compound  system  method  remark  apparent activation barrier, referenced to the gas-phase reactant [eV]
HCOOH* → CHOH* + O* on Ru(0001) with 1.9 chd per nm²  1.59 nm² cell, chd: 1,3-cyclohexadiene  RPBE//rev-vdW-DF2  any barrier to entering the layer is left out  1.01